Simulation summary

compound & space group & case & functional & result \\
\hline
WMn2B4 & Immm & +3% biaxial strain in the (010) plane & DFT-PBEsol & longest center-to-vertex distance in the W coordination polyhedron 2.456 Å; strain perpendicular to the (010) plane -2.016 % \\
Ta3W2Mo3 & Immm & +2.4% uniaxial strain along [010] & DFT-r2SCAN & longest center-to-vertex distance in the W coordination polyhedron 3.225 Å; avg. transverse strain ε$_{T}$ -0.753 % \\
monoclinic WCoRu$_{3}$ & Cm & +0.5% uniaxial strain along [001] & DFT-r2SCAN & longest center-to-vertex distance in the W coordination polyhedron 2.727 Å; avg. transverse strain ε$_{T}$ -0.166 % \\
monoclinic W$_{2}$Mo$_{2}$S$_{2}$Te$_{5}$Se & Cm & +3% biaxial strain in the (001) plane & HSE06+D3 & longest center-to-vertex distance in the W coordination polyhedron 2.727 Å; strain perpendicular to the (001) plane -2.049 % \\